Calculated properties

Task: estimate the PBEsol on r2SCAN+rVV10 geometries result for a freestanding Al2O3 thin film with (010) surfaces and 10 cation layers derived from the bulk θ structure (C2/m) (indexed on a 11.8 × 2.9 × 5.6 Å cell, with 3 H2O taken up on each face per 64 Å² cell) (remark: the same calculation in r2SCAN+rVV10 missed its lab check).
Answer: γ_surf (mean of both faces, relative to the crystal and free H2O at 0 K) 0.44 J m⁻² and integral adsorption energy per H2O, starting from the uncovered film (negative for exothermic uptake) -1.768 eV

Task: estimate the r2SCAN with a full core hole result for an O atom (neighbours In at 2.10 Å (which has 6 O), In at 2.18 Å (5 O), In at 2.21 Å (5 O), In at 2.24 Å (6 O)) in amorphous In2O3 (defect-free, quenched sample 7, 1 eV broadening, energy scale calibrated to ZnO's measured peak) (remark: not checked against measurements; a learned potential made the glass).
Answer: σ_peak (O K-edge absorption, 1st of 3 peaks) 1.04 Mb, oxygen K-edge photoabsorption cross section at peak 2 of 3 0.71 Mb and σ_peak (O K-edge XAS, peak 3 of 3) 0.43 Mb

Q: What does DD-PBE0 on HSE06 geometries give for the N_O–B_Si complex in sinoite (Si2N2O) (charge +1, spin 1/2, about C1 symmetry, nucleus: Si with 1 O at 1.60 Å and 3 N at 1.70 to 1.81 Å, 2.68 Å from the atom with the most spin)?
A: The N↑ − N↓ in the atom's Voronoi cell is 0.017 electrons.

Task: estimate the RPBE on rescaled PBEsol geometries result for cleavage through a sheet of interstitial B in the (0001) plane of Co (P63/mmc) (4.78 B per nm² or 1 per 4 primitive cells of the plane, neutral cell, cut between atomic planes 1.98 Å apart) (remark: not checked against measurements; a lower form of the guests in the crystal wasn't tried).
Answer: segregation energy per B atom from the bulk to the relaxed fracture surface (negative for an embrittler) -0.02 eV, relative change in relaxed W_sep vs. the pure crystal -0.4 % and relaxed W_sep (total for the two surfaces) 3.78 J m⁻²

Task: estimate the optB88-vdW//rev-vdW-DF2 result for Ni(Me-amd)2 adsorbed on Ni/Si-terminated NiSi(111) precovered with 3.9 CH3 per nm² (1.54 nm² cell, Me-amd: N,N'-dimethylacetamidinate) (remark: the same calculation in rev-vdW-DF2 missed its lab check on clean surfaces; the layer rearranges into a higher form than its reference, and a lower one may exist).
Answer: adsorption energy, with more negative values meaning stronger binding -3.40 eV and coverage-induced change in adsorption energy from the clean surface (positive if weaker) 1.57 eV

Task: estimate the rev-vdW-DF2 on r2SCAN+rVV10 geometries result for one Nb atom on free-standing monolayer 1T-HfSe2 with one Se vacancy in the upper face (remark: the same calculation in r2SCAN+rVV10 missed its lab check; may not be converged).
Answer: relative energy of the pass-through transition state (zero: adatom on pristine sheet) 1.58 eV

Q: What does rev-vdW-DF2//r2SCAN+rVV10 give for the reaction Al* + en(g) → Al(en)* (en = ethylenediamine) at the added Al atom (originally bonded to 5 F) on α-AlF3(01-12) with one extra AlF3 formula unit (1.92 nm² cell) (remark: not checked against measurements)?
A: The ΔE of ligand uptake is -2.92 eV.

Q: What does r2SCAN+rVV10//rev-vdW-DF2 give for the reaction COH* → CO* + H* on Al-terminated NiAl(100) (remark: not checked against measurements)?
A: The reaction energy E_rxn, non-interacting separate adsorbates is -1.49 eV.